| formula | case | functional | remark | result |
|---|---|---|---|---|
| gaseous GeCl3(OSiMe3) | name: trichloro(trimethylsiloxy)germane | G0W0@ωB97X-D3(BJ)//ωB97X-D3(BJ) | not checked against measurements | binding energy of occupied level 12 (counted from the highest, with levels of like energy grouped) 22.4 eV; binding energy of occupied level 13 (counted from the highest, with levels of like energy grouped) 23.2 eV; binding energy of occupied level 14 (counted from the highest, with levels of like energy grouped) 25.3 eV; binding energy of occupied level 15 (counted from the highest, with levels of like energy grouped) 26.4 eV; binding energy of occupied level 16 (counted from the highest, with levels of like energy grouped) 30.6 eV |
| gaseous SeCl(NMe2) | name: chloro(dimethylamido)selenium | G0W0@ωB97X-D3(BJ)//ωB97X-D3(BJ) | not checked against measurements | binding energy of occupied level 12 (counted from the highest, with levels of like energy grouped) 22.5 eV; binding energy of occupied level 13 (counted from the highest, with levels of like energy grouped) 23.6 eV; binding energy of occupied level 14 (counted from the highest, with levels of like energy grouped) 25.2 eV; binding energy of occupied level 15 (counted from the highest, with levels of like energy grouped) 28.9 eV |